orthorhombic Sn₄IrLa₂ (space group Amm2, #38), (010) biaxial strain, ε = +3%; SCAN; theoretical VBM–CBM gap 0.00 eV
orthorhombic SnTiPbSrO₆ (space group Pmm2, #25), (001) biaxial strain, ε = -3%; LDA; theoretical VBM–CBM gap 2.57 eV
KYZr2O6 (space group Amm2); HSEsol; theoretical VBM–CBM gap 5.18 eV
rhombohedral Ta₂VTi₂C₅ (space group R3̄m, #166), (0001) biaxial strain, ε = +0.75%; r²SCAN; theoretical VBM–CBM gap 0.00 eV
trigonal Nb₂Ti₂ZrHfN₆ (space group P3m1, #156), (0001) in-plane biaxial strain of +2.4%, no out-of-plane cell relaxation; PBEsol; theoretical VBM–CBM gap 0.00 eV
tetragonal NbRuBa₂O₆ (space group P4/mmm, #123), uniaxial strain ε = +2% along [110]; HSE03; theoretical VBM–CBM gap 0.00 eV
rhombohedral Sn₂ZnMgO₆ (space group R3, #146), (0001) biaxial strain, ε = +1.2%; PBE+D3; theoretical VBM–CBM gap 1.52 eV
SrHfO3 (space group P4/mbm); PBE0@PBE; theoretical VBM–CBM gap 6.23 eV [experiment: SrHfO3 (cubic perovskite, Pm-3m): band gap 6.1 eV]